Calculated properties

Crystal & Symmetry & Method & Result \\
\hline
O$_9$Ta$_2$V$_4$ & R$\bar{3}$c, no. 167 & r2SCAN+U & theoretical minimum vertical gap between the valence and conduction bands 1.32 eV \\
KSi3As3 & Pmn21 & HSE & theoretical minimum vertical gap between the valence and conduction bands 1.50 eV \\
B$_3$LuO$_6$ & Cc, no. 9 & HSE & theoretical minimum vertical gap between the valence and conduction bands 7.09 eV \\
tetragonal HgSnTe₄Zn & P4̄2₁m & HSE & theoretical minimum vertical gap between the valence and conduction bands 1.12 eV \\
AlRe$_3$O$_{12}$ (aluminum perrhenate) & C2/c, no. 15 & r2SCANh & theoretical minimum vertical gap between the valence and conduction bands 5.38 eV; crystal density 4.45 g/cm^3; energy above the lowest-energy combination of other phases 26 meV atom⁻¹ \\
AgIn$_3$La$_6$Se$_{14}$ & P3, no. 143 & HSE & theoretical minimum vertical gap between the valence and conduction bands 2.29 eV \\
CdI & R-3m & HSEsol & theoretical minimum vertical gap between the valence and conduction bands 2.49 eV; crystal density 5.32 g/cm^3; energy above the lowest-energy combination of other phases 48 meV atom⁻¹ \\
ordered Sn$_{0.1}$Ge$_{0.4}$Si$_{0.5}$ & I$\bar{4}$, no. 82 & HSE & theoretical minimum vertical gap between the valence and conduction bands 1.70 eV; crystal density 4.09 g/cm^3; energy above the lowest-energy combination of other phases 37 meV atom⁻¹ \\